DFT results

ωB97M-V//ωB97X-D3(BJ) run on gas-phase ion-pair formation e⁻ + MoCl4(PMe3)2 → MoCl4(PMe3)⁻ + PMe3⁺ + e⁻ (remark: not checked against measurements) finished: thermodynamic energy threshold E_thr at 0 K = 6.31 eV
RPBE on r²SCAN geometries run on RuAl (space group No. 221), Mn substituting for Ru, chemical-potential range limited by precipitation of the pure elements or by vacancies forming spontaneously, without other compounds as competing phases (remark: not checked against measurements) finished: solution energy of Mn under Ru-rich conditions, relative to bulk Mn = 0.24 eV, solution energy of Mn under Al-rich conditions, relative to bulk Mn = -1.03 eV
LAK on r²SCAN geometries run on low-density a-InGaZnO₄ (ρ = 5.53 g/cm³), O atom (bonded to 2 In and 1 Zn; 3.06 Å from the defect) at an O vacancy (charge 0; the missing O was bonded to 3 In and 1 Zn; nearest metals In at 1.7 Å, Zn at 2.0 Å, In at 2.5 Å, In at 2.9 Å and In at 2.9 Å) (remark: such values missed their lab check; a learned potential made the glass) finished: ¹⁷O quadrupole coupling C_Q (eQV_zz/h) = 4.78 MHz
ωB97M-V//ωB97X-D3(BJ) run on reaction RhO(OH)(g) + e⁻ → RhO⁻(g) + OH(g) (remark: not checked against measurements) finished: thermodynamic energy threshold E_thr at 0 K = 1.83 eV